amorphous Al2O3 with 7.2 OH/nm², inhibitor layer of isopropanol (bound by iPrOH + OH* → C3H7O* + H2O), 1.11 nm² cell by ωB97M-V//r2SCAN+rVV10 (remark: r2SCAN+rVV10 missed its lab check on layers' densities and losses; one patch of a glass that a learned potential made; the slab has a lower form) => saturation uptake per unit area, until sites run out or further molecules gain over 0.6 eV less than the first 3.6 molecules per nm²
one Cr atom on free-standing monolayer 1T-TiS2 with two S vacancies, one in each face and as close as they can be by HSE06+rVV10 on r2SCAN+rVV10 geometries (remark: not checked against measurements; the empty opening is metastable; assumes that the spin changes freely; a lower state that displaces an atom of the sheet isn't counted; a site away from the opening is lower) => ΔE‡ for passage through the sheet from the most stable site 1.57 eV
amorphous Si:H at 10 at.% H concentration (cell composition H12Si108), one H2 molecule by transition-state theory on PBE0-D3(BJ) on r2SCAN+rVV10 geometries (remark: not checked against measurements; a learned potential made the glass; for the intact gas, which may also react with the glass; uncertain by an order of magnitude or more; a real film may be far more permeable; in some cells the gas only turns or shifts at the saddle, or the barrier is only a lower bound for its path) => base-10 logarithm of the dilute-gas permeability P in mol/(m s Pa) at 25 °C, median across 5 cells -35.4, base-10 logarithm of the dilute-gas permeability P in mol/(m s Pa) at 200 °C, median across 5 cells -27.0, base-10 logarithm of the dilute-gas permeability P in mol/(m s Pa) at 400 °C, median across 5 cells -22.8
amorphous ternary oxide containing gallium and zinc in a mole ratio of 1 to 2, Ga atom (bonded to 4 O; 3.86 Å from the defect) at interstitial H (charge +1; as a hydroxyl; nearest metals Ga at 2.4 Å, Zn at 2.5 Å, Zn at 2.5 Å, Zn at 2.6 Å and Zn at 2.8 Å) by r2SCAN (remark: such values missed their lab check; a learned potential made the glass; includes a lasting rearrangement of the glass) => NQCC C_Q for Ga-71 -17.3 MHz, quadrupolar asymmetry parameter η_Q 0.80
gallium arsenide (F-43m), germanium on an arsenic site at a coherent twin boundary (CTB) on (111), a rotation twin, charge -1, relative to its site in the bulk on the polar fault's lower-energy side by PBEsol on rescaled r2SCAN geometries (VASP) (remark: not checked against measurements; uncertain by about 0.005 eV from the potential step across the fault) => relative energy of the site with local hexagonal stacking 1.2 Å from the fault midplane on the cation-face side 0.015 eV, site energy at 2.1 Å from the fault center toward the anion face (cubic stacking) 0.010 eV, E_site at d = 4.5 Å from the fault center (cation-face side, cubic layer) 0.000 eV
MoOCl4 on Cl-precovered Mo(110) (8.0 Cl/nm²), 1.12 nm² cell by rev-vdW-DF2 (remark: the layer rearranges into a higher form than its reference, and a lower one may exist; an adsorbed state may be short-lived) => net Bader charge of the adsorbate -1.22 e, ΔΦ (after minus before adsorption) 0.85 eV, highest harmonic vibrational frequency of the adsorbate 469 1/cm
polar o-ZrO2 co-doped on the cation sublattice with Y (6.25%) and Ta (6.25%), stress-free, one quasi-random Zr28Y2Ta2O64 cell, single domain, axis 1 the long one and 3 along the polarization as counted from fluorite by PBEsol (remark: not checked against measurements) => second-order elastic constant C11 355 GPa, second-order elastic constant C22 370 GPa, second-order elastic constant C33 357 GPa, second-order elastic constant C23 124 GPa, second-order elastic constant C13 110 GPa, second-order elastic constant C12 142 GPa
amorphous SiO2 with 4.1 OH groups/nm², surface O atom (bonded to Si, and to Hf of the adsorbate; 0.5 Å below the adsorbate-free surface's top heavy atom; one of 3 alike) beside the adsorbed product of the step O-H* + (O)2Hf(C5H5)(NMe2)* → (O)3Hf(C5H5)* + HNMe2 (earlier: HfCp(NMe2)3 binds at O-H and loses NMe2 as HNMe2, then the grafted group loses NMe2 as HNMe2 to another O-H), coverage 0.69 per nm² by r2SCAN+rVV10 (remark: one small patch, and a learned potential made the glass; the surface is metastable, as it has a lower form; the product may have lower forms) => internuclear distance of the oxygen-silicon bond 1.61 Å, O–Hf bond length to the adsorbate 1.98 Å
clean Ru(0001), reaction SiMe3(OMe) → C4H11OSi* + H* (by C-H scission; SiMe3(OMe) = methoxytrimethylsilane), 1.01 nm² cell by optB88-vdW//r2SCAN+rVV10 (remark: r2SCAN+rVV10 missed its lab check on barriers) => E_a from the adsorbed state 0.51 eV, saddle-point energy relative to the isolated reactants -0.30 eV
vapor-phase HI addition to WO2Cl2 producing WO(OH)Cl2I by PW6B95-D3(BJ)//ωB97X-D3(BJ) (remark: not checked against measurements; part of the path wasn't followed, so the barrier may be higher) => ΔH‡(298 K) relative to separated reactants on the singlet surface 40.8 kJ/mol
Si(100)-(2×1), with one OH and one H on each dimer, and every OH on the same side of the row, C atom (in C9H24HfN3; bonded to 3 H and N; one of 3 alike) of the adsorbed product of the step O-H* + Hf(NEtMe)4 → O-Hf(NEtMe)3* + HNEtMe, coverage 0.85 per nm² by PBEsol ΔSCF on r2SCAN+rVV10 geometries (remark: its lab check passed, but had no case like this; the product may have lower forms) => C 1s binding energy (referenced to the vacuum level of the adsorbate-free surface, calibrated to one measured line) 290.44 eV
beta-Si3N4 (P63/m), Sb on Si's site, net spin 1 μB at charge 0 and 0 μB at charge -1, in a metastable form at charge -1 by HISS (remark: one charge is never the lowest (negative U); such values missed their lab check) => emission bandwidth at 0 K for electron capture by a center of charge 0 0.56 eV, emission bandwidth at 0 K for hole capture by a center of charge -1 0.58 eV
gaseous Hf(EtCp)(NMe2)2, name: bis(dimethylamido)(ethylcyclopentadienyl)hafnium by ωB97X-D3(BJ) => minimum Hf–C distance between central atom and ligand 2.466 Å, center-to-ligand d_max(Hf–C) 2.532 Å, minimum Hf–N distance between central atom and ligand 2.047 Å, center-to-ligand d_max(Hf–N) 2.062 Å, smallest EtCp-Hf-N angle 116 degrees, largest EtCp-Hf-N angle 128 degrees
Ta(CH3)3Cl2* + Al(CH3)3* -> Al(CH3)3Cl* + Ta(CH3)3Cl* on Al-terminated Al3Ta (110) by harmonic transition-state theory on rev-vdW-DF2 (remark: this method missed its lab check on barriers; an adsorbed state has a lower form, perhaps behind a barrier; DFT didn't follow the whole path) => log10 of the site-normalized forward rate constant in s⁻¹ at unit coverages, 200 °C 7.8, log10 of the site-normalized forward rate constant in s⁻¹ at unit coverages, 300 °C 8.4, log10 of the site-normalized forward rate constant in s⁻¹ at unit coverages, 400 °C 8.8
4H-silicon carbide, nearest-neighbor N_C–V_Si pair, 4H polytype, charge -2, spin 1/2, on the hexagonal site of C and the quasi-cubic site of Si, about C1 symmetry, nucleus: C with 4 Si at 1.88 to 1.90 Å, 2.92 Å from the atom with the most spin by PBEsol on HSE06 geometries => ¹³C Fermi contact term a 14.6 MHz, axial component b of the carbon-13 hyperfine tensor (A∥ = a + 2b) 3.99 MHz, ∫(ρ↑ − ρ↓) dV over the atom's Voronoi cell 0.039 electrons
m-ZrO2(-111) fluorinated to 18.0 F per nm², reaction Zr* + F* + HCOOH(g) → Zr(HCOO)* + HF(g) at a top Zr atom (originally bonded to already come out onto the surface, 6.4 Å from its site, and has 6 F), in a rebuilt form of the surface, 1.33 nm² cell by RPBE//r2SCAN+rVV10 (remark: not checked against measurements; includes a rearrangement of the surface; the surface has many rebuilt forms, and lower ones may exist; the surface is metastable, as it has a lower form) => energy change on ligand uptake 1.33 eV
HNMe2 adsorbed on bare monoclinic HfO2(001), coverage 0.95 per nm², intact by RPBE-D3//r2SCAN+rVV10 (remark: the surface is metastable, as it has a lower form) => adsorption energy E_ads (negative = exothermic) -1.41 eV
e + PO2Cl → O + POCl+ + 2e (dissociative ionization, gas phase) by PBE0-D3(BJ)//ωB97X-D3(BJ) (remark: not checked against measurements) => thermodynamic energy threshold E_thr at 0 K 15.72 eV
zirconium-doped HfO2 in the polar Pca2_1 phase, Zr on 50% of cation sites, stress-free, one quasi-random Hf16Zr16O64 cell, uniform polarization reversal with the polar and spacer layers swapping roles by r2SCAN (remark: not checked against measurements; another path to the same state is lower) => polarization switching barrier 70.6 meV per formula unit
SiH2(NMe2)2 adsorbed on bare C54-TiSi2(001), coverage 0.64 per nm², intact by optB88-vdW (remark: not checked against measurements; the thin slab distorts; the surface is metastable, as it has a lower form) => adsorption energy E_ads (negative = exothermic) -1.98 eV
bare Cu(111), reaction SiH2I2 → SiH2I* + I* at a full inhibitor layer of aniline (bound by aniline → C6H6N* + ½ H2; 5.4 per nm²), less one molecule per cell,, 1.48 nm² cell by r2SCAN+rVV10 => Bader charge of the reacting Si atom at the transition state 2.08 e, Bader charge of the reacting I atom at the transition state -0.30 e
AlN(10-10) with adsorbed NH2 (one per top Al) and H (one per top N), reaction N-H* + SiH(NMe2)3 → N-SiH(NMe2)2* + HNMe2 (first ligand exchange), 0.93 nm² cell by HSE06-D3(BJ)//r2SCAN+rVV10 (remark: not checked against measurements) => ΔE_ads before reaction (negative if bound) -0.74 eV, best-site reaction energy including product desorption, from separated reactants to separated products (best of the sites found) -0.60 eV
Heusler ScCu2In (Fm-3m), averaged over orientations, single crystal with fully diffuse surfaces by r2SCAN + a Boltzmann size-effect model (remark: not checked against measurements; its bulk resistivity comes from a calculation that missed its lab check) => thin-film resistivity at 295 K and 5 nm thickness 27.6 micro-ohm cm, thin-film resistivity at 295 K and 10 nm thickness 20.9 micro-ohm cm, thin-film resistivity at 295 K and 20 nm thickness 17.3 micro-ohm cm, thin-film resistivity at 295 K and 50 nm thickness 15.2 micro-ohm cm
clean Co(0001), reaction SiMe3(NMe2) → SiMe3* + NMe2* (SiMe3(NMe2) = (dimethylamino)trimethylsilane), 0.84 nm² cell by r2SCAN+rVV10 (remark: not checked against measurements) => ΔE_r for forming the adsorbed products from the non-interacting reactants -1.26 eV